{"formula": "C₂MgN₂Se₂", "sg": "P2₁/c", "xc": "HSE06+D3(BJ)", "harmonic mean of the directional hole effective masses [m_e]": 1.262}
{"formula": "Al₂InN₄Y", "sg": "P3m1", "xc": "evGW@r2SCAN", "calculated band gap [eV]": 2.66}